{"formula": "Y₂Ge₂O₇ (yttrium pyrogermanate)", "sg": "Fd-3m, cubic", "case": "temperature: 300, mass of: Y, mass: 114.8", "xc": "Boltzmann equation in PET-MAD, on a structure that the potential relaxed and DFT didn't, with Y's mass set to 114.8", "relative coherence contribution to the lattice thermal conductivity at 300 K (BTE, machine-learned potential, mass of one element modified) [%]": 8.62, "relative contribution of four-phonon processes to the scattering of heat-carrying modes at 300 K, from the Boltzmann transport equation with a machine-learned potential and one element's atomic mass modified [%]": 13.3, "mean free path above which phonons carry half of the heat at 300 K (Boltzmann transport equation, machine-learned potential, altered mass for one element) [nm]": 50.1, "κ_L along a at 300 K (MLIP + BTE, one element's mass changed) [W/m-K]": 7.70, "MLIP-based phonon thermal conductivity in the b direction at 300 K from Boltzmann transport theory with one element's mass artificially altered [W/m-K]": 7.70, "lattice thermal conductivity along the c axis at 300 K (BTE, machine-learning potential) with the atomic mass of one element changed [W/m-K]": 7.70}
{"formula": "La₃AgIn₂Se₈", "sg": "Cmc2₁, orthorhombic", "xc": "HSE06 hybrid DFT", "calculated minimum direct band gap [eV]": 1.78}
{"formula": "TaMo3", "sg": "Imma", "case": "(010) surface", "xc": "r2SCAN meta-GGA", "work function Φ [eV]": 4.5}
{"formula": "CaLaCo₂H₆", "sg": "Fm-3m, cubic", "xc": "r2SCAN meta-GGA", "average volume per atom [A^3/atom]": 9}